Simulation summary

Calculations on an Al monovacancy in θ-Al2O3 (charge 0, spin 3/2, on the Al site with 4 O at a mean 1.77 Å, about C2 symmetry, nucleus: O with 3 Al at 1.75 to 1.85 Å, 2.7 Å from the atom with the most spin, mean of 2 alike) with r²SCAN on HSE06 geometries (remark: the ground state is unsure) yield a quadrupolar coupling constant χ of oxygen-17 of 3.43 MHz and a Voronoi spin population of the atom of 0.026 electrons.
With r²SCAN on HSE06 geometries, we obtain for a Sn monovacancy in rutile SnO2 [P42/mnm, No. 136] (charge -1, spin 1/2, about C1 symmetry, nucleus: O with 1 O at 1.31 Å and 2 Sn at 2.25 to 2.26 Å, 1.31 Å from the atom with the most spin) (remark: the state is in doubt) a quadrupolar coupling constant χ of oxygen-17 of -13.7 MHz and a Voronoi spin population of the atom of 0.339 electrons.
Calculations on Cu on Zn's site next to a vacancy of Zn in wurtzite ZnO [P63mc] (charge -2, spin 1/2, about Cs symmetry, nucleus: O with 3 Zn at 1.95 to 1.96 Å and 1 Cu at 2.08 Å, 2.08 Å from the atom with the most spin, mean of 2 alike) with r²SCAN on HSE06 geometries yield a quadrupolar coupling constant χ of oxygen-17 of 0.67 MHz and a Voronoi spin population of the atom of 0.047 electrons.
Calculations on a Sn-for-Hf substitution next to an O monovacancy in monoclinic HfO2 [P21/c, No. 14] (charge +1, spin 1/2, on the O site with 3 Hf at a mean 2.08 Å, about C1 symmetry, nucleus: O with 3 Hf at 2.14 to 2.21 Å and 1 Sn at 2.18 Å, 2.18 Å from the atom with the most spin) with r²SCAN on HSE06 geometries (remark: this charge is never the stable one) yield a quadrupolar coupling constant χ of oxygen-17 of -2.28 MHz and a Voronoi spin population of the atom of 0.091 electrons.
With r²SCAN on HSE06 geometries, we obtain for an As-for-Si substitution next to a Ge-for-Si substitution in alpha-quartz SiO2 [P3221, No. 154] (charge 0, spin 1/2, about C1 symmetry, nucleus: O with 1 Si at 1.63 Å and 1 As at 1.81 Å, 1.81 Å from the atom with the most spin) (remark: this charge is never the stable one) a quadrupolar coupling constant χ of oxygen-17 of -5.91 MHz and a Voronoi spin population of the atom of 0.245 electrons.
With DD-PBE0 on HSE06 geometries, we obtain for a C-for-O substitution in MgO (charge +2, spin 1, about C2v symmetry, nucleus: O with 6 Mg at 2.09 to 2.16 Å, 2.78 Å from the atom with the most spin, mean of 4 alike) (remark: this charge is never the stable one; the sign means little, as η is near 1) a quadrupolar coupling constant χ of oxygen-17 of 0.96 MHz.
With r²SCAN on HSE06 geometries, we obtain for a C-for-O substitution in monoclinic ZrO2 [P21/c, No. 14] (charge +2, spin 1, on the O site with 3 Zr at a mean 2.09 Å, about C1 symmetry, nucleus: O with 1 C at 1.32 Å and 2 Zr at 2.19 to 2.23 Å, 1.32 Å from the atom with the most spin) (remark: this charge is never the stable one; the ground state is unsure) a quadrupolar coupling constant χ of oxygen-17 of -5.53 MHz and a Voronoi spin population of the atom of 0.252 electrons.
With r²SCAN on HSE06 geometries, we obtain for a Rh-for-Ga substitution in InGaZnO4 [P2/m, No. 10] (Ga and Zn ordered in rows, charge +1, spin 1/2, about Cs symmetry, nucleus: O with 1 Rh at 1.86 Å and 2 Zn at 2.06 Å, 1.86 Å from the atom with the most spin) a quadrupolar coupling constant χ of oxygen-17 of -8.71 MHz and a Voronoi spin population of the atom of 0.121 electrons.
Calculations on Cu on Ga's site in beta-Ga2O3 [C2/m] (charge -1, spin 1/2, on the Ga site with 6 O at a mean 2.00 Å, about C1 symmetry, nucleus: O with 3 Ga at 1.84 to 2.02 Å and 1 Cu at 2.21 Å, 2.21 Å from the atom with the most spin) with DD-PBE0 on HSE06 geometries (remark: the sign means little, as η is near 1) yield a quadrupolar coupling constant χ of oxygen-17 of 3.32 MHz.
Calculations on a C-for-O substitution next to an O monovacancy in HfZrO4 [Pc, No. 7] (polar orthorhombic phase, Hf and Zr in alternate (001) planes, charge +1, spin 1/2, on the O site with 2 Hf and 2 Zr at a mean 2.19 Å and the O site with 2 Hf and 2 Zr at a mean 2.19 Å, about C1 symmetry, nucleus: O with 2 Hf at 2.03 to 2.21 Å and 1 Zr at 2.11 Å, 2.53 Å from the atom with the most spin) with r²SCAN on HSE06 geometries (remark: this charge is never the stable one) yield a quadrupolar coupling constant χ of oxygen-17 of 1.76 MHz and a Voronoi spin population of the atom of 0.077 electrons.
Calculations on N on O's site next to interstitial H in Si2N2O [Cmc21] (charge -1, spin 1/2, about Cs symmetry, nucleus: O with 2 Si at 1.62 to 1.63 Å, 3.81 Å from the atom with the most spin, mean of 2 alike) with r²SCAN on HSE06 geometries (remark: this charge is never the stable one) yield a quadrupolar coupling constant χ of oxygen-17 of -5.17 MHz and a Voronoi spin population of the atom of 0.004 electrons.
Calculations on a vacancy of O next to a vacancy of Ti in tetragonal SrTiO3 [I4/mcm] (charge -1, spin 1/2, on the O site with 4 Sr and 2 Ti at a mean 2.49 Å, about C1 symmetry, nucleus: O with 1 Ti at 2.00 Å and 4 Sr at 2.49 to 3.06 Å, with the most spin) with r²SCAN on HSE06 geometries (remark: this charge is never the stable one; some of the distortion may be the host's own) yield a quadrupolar coupling constant χ of oxygen-17 of -12.2 MHz and a Voronoi spin population of the atom of 0.710 electrons.
With HSE, we obtain for Si on Hf's site in HfSiO4 [I41/amd] (charge +2, spin 1, about C1 symmetry, nucleus: O with 1 Si at 1.64 Å and 2 Hf at 2.15 to 2.23 Å, 4.46 Å from the atom with the most spin) (remark: a lower, rearranged state exists; the sign means little, as η is near 1) a quadrupolar coupling constant χ of oxygen-17 of 2.10 MHz and an electric field gradient asymmetry parameter of 0.96.
With r²SCAN on HSE06 geometries, we obtain for a Si-for-In substitution next to a native O interstitial in bixbyite In2O3 [Ia-3, No. 206] (charge +2, spin 1/2, on the In site with 6 O at a mean 2.19 Å, about C1 symmetry, nucleus: O with 1 Si at 1.77 Å and 2 In at 2.21 to 2.25 Å, 2.36 Å from the atom with the most spin) (remark: the sign means little, as η is near 1) a quadrupolar coupling constant χ of oxygen-17 of -2.88 MHz.